Relaxed structures from a DFT study of a free-standing 0.67 nm thick (100) film of TaC (Fm-3m); 3 atomic layers

They can include metastable forms, forms that only their symmetry keeps from distorting, and reference structures, such as a clean host or a free molecule. Many lattices were held, and may come from another functional.

A film (3 C and 3 Ta atoms), relaxed in PBEsol:
6
Lattice="3.1587 0 0 0 3.1587 0 0 0 19.5" pbc="T T F"
C 1.579 1.579 7.452
Ta 0 0 7.681
C 0 0 9.75
Ta 1.579 1.579 9.75
Ta 0 0 11.819
C 1.579 1.579 12.048

A film (3 C and 3 Ta atoms), relaxed in r2SCAN:
6
Lattice="3.1587 0 0 0 3.1587 0 0 0 19.5" pbc="T T F"
C 1.579 1.579 7.429
Ta 0 0 7.668
C 0 0 9.75
Ta 1.579 1.579 9.75
Ta 0 0 11.832
C 1.579 1.579 12.071
